DFT results

compound & system & method & remark & log10 of the net rate per site in s⁻¹, ignoring competing reactions (150 °C) & log10 of the net rate per site in s⁻¹, ignoring competing reactions (250 °C) & log10 of the net rate per site in s⁻¹, ignoring competing reactions (350 °C) \\
\hline
a-SiO$_{2}$ slab with 4.1 surface OH per nm² & reaction O-[C5H13O2Si]* + Ru(EtCp)(dmpd) → O-Ru(EtCp)* + [C5H13O2Si]dmpd (Ru(EtCp)(dmpd) = (2,4-dimethylpentadienyl)(ethylcyclopentadienyl)ruthenium) at a full inhibitor layer of trimethoxy(propyl)silane (bound by Si(nPr)(OMe)3 + H* → SiC5H13O2* + CH4O; 2.8 per nm²), 1.45 nm² cell, gas at 10 Pa & transition-state theory on r2SCAN+rVV10 & not checked against measurements; a structure isn't fully relaxed; from a constrained structure, not a true saddle; one patch of a glass that a learned potential made; the final products' energy is unknown; the slab has a lower form; with estimated vibrations & -60.0 & -48.9 & -41.3 \\